{"compound": "single Rh adatom at an W-substituted A-type step of Rh(111), with every second edge atom replaced by W", "method": "RPBE", "remark": "the same calculation in r2SCAN+rVV10 missed its lab check on barriers; the added element's arrangement is assumed", "hopping barrier on the upper terrace [eV]": 0.240, "hopping barrier along the step's foot [eV]": 1.103, "barrier for descending the step by a hop, from its upper edge [eV]": 0.327, "Ehrlich-Schwoebel barrier by a hop (descent saddle less terrace saddle) [eV]": -0.753, "barrier for descending the step by exchange, from its upper edge [eV]": 0.345, "Ehrlich-Schwoebel barrier by exchange (descent saddle less terrace saddle) [eV]": -0.735}
{"compound": "Ru monomer at an A step (square microfacet) on Ir(111)", "method": "r2SCAN+rVV10", "remark": "this method missed its lab check on barriers; functionals disagree on its spin", "hopping barrier on the upper terrace [eV]": 0.255, "hopping barrier along the step's foot [eV]": 1.001, "barrier for descending the step by a hop, from its upper edge [eV]": 0.553, "Ehrlich-Schwoebel barrier by a hop (descent saddle less terrace saddle) [eV]": 0.153, "barrier for descending the step by exchange, from its upper edge [eV]": 0.561, "Ehrlich-Schwoebel barrier by exchange (descent saddle less terrace saddle) [eV]": 0.161}
{"compound": "homoepitaxial Ru adatom at the A step of Ru(0001) (square microfacet, Ag in every third edge site)", "method": "RPBE", "remark": "the same calculation in r2SCAN+rVV10 missed its lab check on barriers; the adatom is metastable, as it's lower once it enters or rearranges the surface; the added element's arrangement is assumed", "hopping barrier on the upper terrace [eV]": 0.923, "hopping barrier along the step's foot [eV]": 1.488, "barrier for descending the step by a hop, from its upper edge [eV]": 0.816, "Ehrlich-Schwoebel barrier by a hop (descent saddle less terrace saddle) [eV]": 0.330, "barrier for descending the step by exchange, from its upper edge [eV]": 0.490, "Ehrlich-Schwoebel barrier by exchange (descent saddle less terrace saddle) [eV]": 0.004}
{"compound": "homoepitaxial Cu adatom at a close-packed step of Cu(100), Mn solute atoms sitting in every other site of the step edge", "method": "r2SCAN+rVV10", "remark": "this method missed its lab check on barriers; the added element's arrangement is assumed", "hopping barrier on the upper terrace [eV]": 0.638, "hopping barrier along the step's foot [eV]": 0.461, "barrier for descending the step by a hop, from its upper edge [eV]": 0.825, "Ehrlich-Schwoebel barrier by a hop (descent saddle less terrace saddle) [eV]": 0.248, "barrier for descending the step by exchange, from its upper edge [eV]": 0.452, "Ehrlich-Schwoebel barrier by exchange (descent saddle less terrace saddle) [eV]": -0.124}
{"compound": "a single Mo adatom at a close-packed step, with Al in every second site of its edge, of Mo(110)", "method": "r2SCAN+rVV10", "remark": "this method missed its lab check on barriers; the adatom is metastable, as it's lower once it enters or rearranges the surface; the slab's magnetism may be an artefact; the added element's arrangement is assumed", "hopping barrier on the upper terrace [eV]": 0.626, "hopping barrier along the step's foot [eV]": 0.709, "barrier for descending the step by a hop, from its upper edge [eV]": 1.969, "Ehrlich-Schwoebel barrier by a hop (descent saddle less terrace saddle) [eV]": 1.812, "barrier for descending the step by exchange, from its upper edge [eV]": 0.646, "Ehrlich-Schwoebel barrier by exchange (descent saddle less terrace saddle) [eV]": 0.489}